Computed values

We ran r2SCAN meta-GGA on an In atom (bonded to 5 O; 3.82 Å from the defect) at interstitial H (charge -1; as H on metal; nearest metals Zn at 1.6 Å, Zn at 1.8 Å, In at 2.7 Å, In at 2.7 Å and Zn at 3.2 Å) in amorphous InGaZnO4 (a-InGaZnO4) (remark: not checked against measurements; a learned potential made the glass; usually not the lowest form at this charge; includes a lasting rearrangement of the glass; without the cell's charged background, about 0.2 eV higher per unit of positive charge; with the core hole its sign may differ) and found that its In 1s BE shift (initial state only) vs. mean In BE of the defect-free film is 0.34 eV and its In 1s binding energy shift in the initial-state approximation, relative to the same atom without the defect is 0.04 eV.